First-principles data

* VMo8Fe [R3m]: r2SCAN meta-GGA maximum local moment m_max 2.87 μ_B, net magnetization 0.17 T, spin polarization ratio at the Fermi energy (absolute value) 8 %, min(E_non-FM) − EFM 27.3 meV per magnetic atom
* NaCa3Gd4Ti3Ta4NbO28 [P1]: r2SCAN meta-GGA (remark: the magnetic order is undecided) maximum local moment m_max 6.89 μ_B, net magnetization 0.00 T, min(E_non-FM) − EFM -1 meV per magnetic atom